First-principles data

With r2SCAN+U and HSE06, we obtain for Na2CrF4 (#14) an electronic permittivity of 2.02, an ionic permittivity of 4.00, a refractive index of 1.42, a birefringence of 0.036, a reflectance below the gap of 0.030 and an electronic polarisability of 5.38 Å³ per formula unit.